First-principles data

| Formula | Space group | Case | Theory | Least vertical distance from the electrons' band to the next, near its edge, in HSE06, up to 5 eV [eV] |
|---|---|---|---|---|
| PoO(TeO3) | Pnma, no. 62 | - | HSE06 | 0.00 |
| 2H delafossite YCuO2 | - | - | HSE06 | 0.49 |
| Ca4CdO5 | I4/m | - | HSE06 | 2.64 |
| β-Y2Si2O7 | - | - | HSE06 | 0.97 |
| Si2O3Cl2 | R-3, no. 148 | carriers: electrons | HSE06 | 1.03 |
| ZnGeO3 | P3_112, no. 151 | - | HSE06 | 1.12 |
| BaC2 | P3121 | - | HSE06 | 0.80 |
| Ca3MgCdO5 | Cm, no. 8 | - | HSE06 | 2.67 |
| BaMg2CdGa2Ge2O10F2 | C2, no. 5 | carriers: electrons | HSE06 | 1.51 |
| Ga2TaSbO8 | Pc, no. 7 | carriers: electrons | HSE06 | 0.45 |
| BaSr3Ti4O12 | I4mm, no. 107 | - | HSE06 | 0.23 |
| BeGaAl2GeN5 | Cmc21 | - | HSE06 | 0.99 |